DFT results

Crystal	Space group	System	Theory	Remark	Result
niobium diboride	P6/mmm	interstitial copper (Cuᵢ)	r2SCAN	not checked against measurements; the ideal crystal is unstable in this method; it pushes an atom of B off its site	solution energy (against bulk Cu) 6.04 eV
surface reaction SiH₄(ad) → SiH₃(ad) + H(ad) on the Si termination of C54-TiSi₂(111) in the presence of 10.3 preadsorbed Cl atoms per nm²	-	1.36 nm² cell	rev-vdW-DF2	this method missed its lab check on clean surfaces' barriers; the layer has a lower arrangement that the search missed; the surface itself rearranges; counts from the reactant's rearranged layer; the top may be too high, as its layer is in a higher form than the reactant's; may include a further rebuilding of the surface; the clean surface's value is doubtful; it binds differently on the clean surface	energy of the transition state less that on the clean surface, both relative to the gas 1.13 eV
rock salt magnesium oxide	-	magnesium-site vacancy (V_Mg), charge 0, spin 1, about D4h symmetry, nucleus: O with 5 Mg at 2.01 to 2.06 Å, 3.05 Å from the atom with the most spin, mean of 4 alike	DD-PBE0 on HSE06 geometries	HSE06, which gave the structure, may spread the hole too far; the sign means little, as η is near 1	quadrupole coupling eQVzz/h of ¹⁷O 0.86 MHz
H2 adsorbed on Ru(0001) precovered with 1.3 chd per nm²	-	1.59 nm² cell, chd: 1,3-cyclohexadiene	r2SCAN+rVV10//rev-vdW-DF2	the same calculation in rev-vdW-DF2 missed its lab check on clean surfaces; the search may have missed a lower arrangement of the layer	adsorption energy (negative if bound) -0.65 eV